Simulation summary

monoclinic ZrO2, Os on the Zr site, charge 0, spin 1, about C1 symmetry, nucleus: Os with 6 O at 1.92 to 2.15 Å, part of the defect and with the most spin | DD-PBE0 on HSE06 geometries (remark: transition-metal guests' couplings missed their lab check; much of the isotropic part may be the PAW potential's error; the PAW potential made test molecules' isotropic parts too large; the orbital term is left out, and may be large; the isotropic part lacks core polarization) | isotropic hyperfine interaction constant for the osmium-189 nucleus -333 MHz